{"compound": "LaCeTi2O6", "space_group": "Pmn21", "method": "r²SCAN+U", "CBM effective mass [mₑ]": 1.90}